monoclinic HfO2 (P21/c), interstitial N, net spin 0 μB at charge +1 and 1 μB at charge 0, in a metastable form at charge 0 by HISS (remark: depends on the cell's size; the carrier changes its orbital on the way; from an extrapolated curve; such barriers missed their lab check, and real ones can be far lower) -> classical activation energy for electron capture at charge +1, from the CC diagram 0.11 eV, Marcus-theory energy barrier to electron capture, initial charge +1 0.13 eV
wurtzite GaN (P63mc), Sb on N's site, net spin 2 μB at charge +2 and 1 μB at charge +1 by DFT (r2SCAN) (remark: the spin is unsure; from an extrapolated curve; such barriers missed their lab check, and real ones can be far lower) -> classical activation energy for electron capture at charge +2, from the CC diagram 1.73 eV
β-Ga2O3, point defect N_i, total magnetization (μB): 1 for q = +4, 0 for q = +3 by DFT (r2SCAN) (remark: the same atoms are lower as another defect; one charge would lose its carrier to a band; the host also self-traps holes; such barriers missed their lab check, and real ones can be far lower) -> classical hole capture barrier at charge +3 from the configuration coordinate diagram 0.71 eV
β-Si3N4, point defect Ge_N, nitrogen site having 3 silicon neighbours, mean distance 1.73 Å, excess of spin-up over spin-down worth 1 μB at charge 0 and 0 μB at charge -1, charge -1 relaxed to a metastable form by HISS (remark: one charge is never the lowest (negative U); such barriers missed their lab check, and real ones can be far lower) -> classical activation energy for electron capture at charge 0, from the CC diagram 0.38 eV, Marcus-theory energy barrier to electron capture, initial charge 0 0.38 eV
4H-SiC (P63mc), F on C's site, on the hexagonal site of C, net spin 1 μB at charge 0 and 0 μB at charge -1, in a metastable form at charge 0 by DD-r2SCAN (remark: such barriers missed their lab check, and real ones can be far lower) -> classical activation energy for electron capture at charge 0, from the CC diagram 0.00 eV, Marcus-theory energy barrier to electron capture, initial charge 0 0.01 eV
InGaZnO4 (P2/m), Li on Zn's site, with its cations ordered, net spin 1 μB at charge 0 and 0 μB at charge -1 by HISS (remark: such barriers missed their lab check, and real ones can be far lower) -> classical activation energy for electron capture at charge 0, from the CC diagram 0.44 eV
alpha-quartz SiO2 (P3_221, No. 154), point defect N_i, total magnetization (μB): 0 for q = +1, 1 for q = 0 by DD-r2SCAN (remark: a lower electronic state was found; such barriers missed their lab check, and real ones can be far lower) -> classical hole capture barrier at charge 0 from the configuration coordinate diagram 0.62 eV, Marcus activation energy for hole capture by the defect in charge state 0 0.55 eV
α-Al2O3 (R-3c, No. 167), point defect Sb_Al, total magnetization (μB): 0 for q = 0, 1 for q = -1 by hybrid DFT (HSE06) (remark: from an extrapolated curve; such barriers missed their lab check, and real ones can be far lower) -> classical activation energy for electron capture at charge 0, from the CC diagram 0.05 eV, Marcus-theory energy barrier to electron capture, initial charge 0 0.04 eV
wurtzite AlN (P6_3mc, No. 186), point defect C_N, total magnetization (μB): 1 for q = 0, 0 for q = -1 by DFT (r2SCAN) (remark: this level is far from its measurements; from an extrapolated curve; such barriers missed their lab check, and real ones can be far lower) -> classical hole capture barrier at charge -1 from the configuration coordinate diagram 0.13 eV
bixbyite In2O3 (Ia-3, No. 206), point defect V_O, total magnetization (μB): 0 for q = +2, 1 for q = +1 by hybrid DFT (HSE06) (remark: the host also self-traps holes; from an extrapolated curve; such barriers missed their lab check, and real ones can be far lower) -> classical hole capture barrier at charge +1 from the configuration coordinate diagram 1.12 eV, Marcus activation energy for hole capture by the defect in charge state +1 2.24 eV
ordered Hf0.5Zr0.5O2 (Pc, No. 7), point defect W_Hf, total magnetization (μB): 3 for q = -1, 2 for q = -2 by hybrid DFT (HSE06) (remark: one charge is never the lowest (negative U); from an extrapolated curve; such barriers missed their lab check, and real ones can be far lower) -> classical activation energy for electron capture at charge -1, from the CC diagram 0.06 eV, Marcus-theory energy barrier to electron capture, initial charge -1 0.07 eV
diamond cubic Si (Fd-3m), Zn on Si's site next to a vacancy of Si, net spin 0 μB at charge 0 and 1 μB at charge -1 by hybrid DFT (HSE06) (remark: it has rearranged away from the named sites; from an extrapolated curve; such barriers missed their lab check, and real ones can be far lower) -> classical activation energy for electron capture at charge 0, from the CC diagram 1.21 eV
HfSiO4 (I41/amd), vacancy of Si, net spin 1 μB at charge -3 and 0 μB at charge -4, in a metastable form at charge -3 by DD-r2SCAN (remark: one charge is never the lowest (negative U); an unsure charge correction; the carrier changes its orbital on the way; from an extrapolated curve; such barriers missed their lab check, and real ones can be far lower) -> classical hole capture barrier at charge -4 from the configuration coordinate diagram 0.88 eV
zinc blende InP (F-43m, No. 216), point defect Au_In, total magnetization (μB): 1 for q = -1, 0 for q = -2 by DFT (r2SCAN) (remark: from an extrapolated curve; such barriers missed their lab check, and real ones can be far lower) -> classical hole capture barrier at charge -2 from the configuration coordinate diagram 0.79 eV